DFT results

2H-tungsten diselenide (P6_3/mmc), interstitial Pt (Pt_i) by r2SCAN+rVV10 -> nearest-neighbour Pt–Se distance, charge state 0 2.31 Å